Computed values

Q: What does DFT (r2SCAN) give for MoSn3Zr12O32 (space group I-43m)?
A: The bulk modulus is 224 GPa.

Q: What does r²SCAN+rVV10 give for HZO (space group P21)?
A: The formation energy is -3.8 eV per atom.

Q: What does hybrid DFT (HSE06) give for olivine-type Ca2GeS4?
A: The calculated least direct gap is 3.74 eV.

Q: What does DFT (r2SCAN) give for TaHf5C4 (space group C2/m)?
A: The calculated band gap is 0.0 eV.

Task: estimate the DFT (r2SCAN) result for RhInO3 (space group Pnma).
Answer: density 7.99 g/cm³, energy above competing phases 47 meV/atom and cohesive energy 4.58 eV/atom

Q: What does DFT (r2SCAN) give for Ta7HfMg4N12 (space group P-31m)?
A: The formation energy is -1.5 eV per atom.

Q: What does DFT (r2SCAN) give for Al3Ir (space group P63/mmc)?
A: The density is 7.42 g/cm³, the energy above competing phases is -15 meV/atom, the cohesive energy is 5.22 eV/atom and the states at Fermi level is 0.22 per eV per atom.

Task: estimate the r²SCAN+rVV10 result for Nd5GeS4 (space group I4/m).
Answer: volume 24 Å³ per atom

Task: estimate the DFT (r2SCAN) result for Ag5Pt (space group P-3m1) (remark: 63% if the elements aren't told apart).
Answer: share of the equilibrium shape on its main form of face 41 %

Task: estimate the DFT (r2SCAN) result for barium magnesium tantalate (space group P63/mmc).
Answer: formation energy -3.3 eV per atom

Task: estimate the DFT (r2SCAN) result for AlWSi (space group P3212).
Answer: shear modulus 139 GPa and Young's modulus 341 GPa

Q: What does RPBE give for the (110) facet of L21 SnMnPd2?
A: The adsorption energy of H by RPBE is -0.19 eV.

Task: estimate the HSEsol result for MgBi8Ca8K7Cl48 (space group P1).
Answer: formation energy -1.8 eV per atom

Task: estimate the DFT (r2SCAN) result for Ni3Hf2Si4 (space group Cmce).
Answer: density 8.99 g/cm³, energy above competing phases -3 meV/atom, cohesive energy 5.81 eV/atom and states at Fermi level 0.33 per eV per atom

Task: estimate the r²SCAN+rVV10 result for the (310) facet of Bi2TlAu2 (space group C2/m).
Answer: work function 4.0 eV

Q: What does r²SCAN+U give for CoAl3O6 (space group R3)?
A: The bulk modulus is 259 GPa.

Task: estimate the HSE06, as a correction to r²SCAN+rVV10 result for the (0001) facet of Bi2PbTe4 (space group R-3m).
Answer: ionisation energy by HSE06 5.09 eV and electron affinity by HSE06 at the most stable face 4.31 eV

Q: What does r²SCAN+rVV10 give for the (100) surface of LaTh4N5 (space group I4/m)?
A: The work function is 2.7 eV.

Q: What does r²SCAN+rVV10 give for Pt3Te2 (space group R32)?
A: The density is 13.33 g/cm³, the energy above competing phases is 49 meV/atom, the cohesive energy is 4.92 eV/atom and the states at Fermi level is 0.30 per eV per atom.

Task: estimate the rev-vdW-DF2 result for Cs2SiAs2 (space group Ibam).
Answer: formation energy -0.5 eV per atom

Task: estimate the DFT (r2SCAN) result for CoZrSiH (space group P4/nmm).
Answer: bulk modulus 174 GPa

Q: What does DFT (r2SCAN) give for RbZr2As3O12 (space group R-3c)?
A: The formation energy is -2.3 eV per atom.

Q: What does DFT (r2SCAN) give for MgSrO2 (space group P4/mmm)?
A: The magnetic moment is 0.0 μB per atom.

Q: What does DFT (r2SCAN) give for the (10-10) facet of Hf3SiC2 (space group P63/mmc)?
A: The adsorption energy of O by r2SCAN is -2.164 eV.